Q: What does rMGGAC give for tetragonal Mo₂N (+2.4% shear strain between [110] and [001])?
A: The mean density of states in a window of roughly ±0.2 eV centred on EF is 0.663 states/eV per atom.

Q: What does HSE06 hybrid DFT give for GaBi [Pm-3m, no. 221] (remark: doubtful: it includes the strain energy of another functional's geometry)?
A: The formation energy per atom is 0.16 eV per atom.

Task: estimate the r2SCAN meta-GGA result for Fe₃Pt₂PdNi₆ [Pmm2, no. 25].
Answer: mean density of states in a window of roughly ±0.4 eV centred on EF 0.660 states/eV per atom, spin polarisation in the vicinity of the Fermi level -57.41 % and maximum local spin moment 3.333 μB

Task: estimate the DFT (PBEsol) result for Bi2O2Se [I4/mmm] (+1.5% uniaxial strain along [100], other dimensions held).
Answer: calculated bandgap energy 0.29 eV

Q: What does r2SCAN-L give for Ba₃Y₂MoO₉ [P-3m1, no. 164] (remark: doubtful)?
A: The electron effective mass m* is 1.04 m₀.

Task: estimate the SG4 result for MoTi₂Se₃Te₃ [P3m1, no. 156].
Answer: mean density of states in a window of roughly ±0.2 eV centred on EF 0.425 states/eV per atom

Q: What does HSE06 hybrid DFT give for Mg₄CdZnS₆ [P2/m, no. 10] (at 4 GPa)?
A: The electron effective mass m* is 0.31 m₀.

Q: What does DFT-LDA give for Cu₂GaAlO₄ [P-3m1, no. 164] (-0.8% biaxial strain in the (0001) plane)?
A: The strain energy is 1.376 meV per atom and the average in-plane normal stress (+ tensile, − compressive) is -2.750 GPa.

Task: estimate the HSE06 hybrid DFT result for Ag₅NO₄Se [P4/nmm, no. 129].
Answer: calculated minimum direct band gap 1.631 eV

Q: What does r2SCAN meta-GGA give for AgNa₂AsS₄ [Pmn2₁, no. 31]?
A: The hole effective mass (harmonic mean over directions) is 1.196 m₀.

Q: What does DFT-LDA give for CrTi₂Te₄ [C2/m, no. 12] (spins up-up-down)?
A: The maximum local spin moment is 2.579 μB and the magnetic energy difference ΔE vs. the FM-start calculation is 30.33 meV per Cr atom.

Q: What does r2SCAN meta-GGA give for cubic Pb₂ScNbO₆ [Fm-3m, no. 225]?
A: The hole effective mass (harmonic mean over directions) is 0.491 m₀.